Computed values

At the HSE12s+SOC level, hexagonal LaCd3Al2 in P6/mmm, no. 191 shows a calculated E_g of 0.0 eV.
According to HISS+SOC, orthorhombic CuZnBi in Cmcm, no. 63 has a calculated E_g of 0.0 eV.